DFT results

We ran r²SCAN+rVV10 on PbClF(001)/As2Te3(100) and found that its work of separation W_sep is 0.216 J m⁻², its closest atomic contact across the interface is 3.49 Å and its dipole-induced potential shift at the interface is 0.209 eV.